First-principles data

formula; space group; functional; average volume per atom [Å3/atom]
RhSn₄; Ccce; PET-OMAD-S (machine-learned potential); 22.6